formula  case  functional  remark  net charge on N from ground-state IAO population analysis [e]
coherently strained Al0.25Ga0.75N on GaN(0001)  N atom (bonded to 1 H at 1.01 Å and 3 Ga at 1.95 Å; bonded to the added H; 3.7 Å into the Al0.25Ga0.75N from the interface at the Ga face (0001) of GaN) at interstitial H (charge +1; 2.7 Å into the Al0.25Ga0.75N from the interface at the Ga face (0001) of GaN) in a stack  HSE06  one small model of the interface; the alloy is an ordered stand-in  -0.80
SiO2 on the polar faces of GaN  N atom (bonded to 4 Ga at 1.92 to 1.99 Å; 2.4 Å from the defect's centre; 6.0 Å into the GaN from the interface at the N face (000-1) of GaN) at interstitial H (charge -1; 4.6 Å into the GaN from the interface at the N face (000-1) of GaN) in a stack  HSE06  one small model of the interface  -0.85
HfO2/nitrided SiO2 on Si(001)  N atom (bonded to 2 Si at 1.68 to 1.70 Å and 1 Hf at 2.13 Å; 0.5 Å into the amorphous SiO2 from the SiO2/HfO2 interface nearest the channel's lower face) in a stack  HSE06  one small model of the interface  -1.10
nitrided SiO2 on the (11-20) face of 4H-SiC  N atom (bonded to 3 Si at 1.70 to 1.81 Å; 1.7 Å from the defect's centre; 0.9 Å into the 4H-SiC from the interface) at a Si dangling bond (backed by two C and one N) (charge +1; 0.9 Å into the 4H-SiC from the interface) in a stack  HSE06  one small model of the interface  -1.04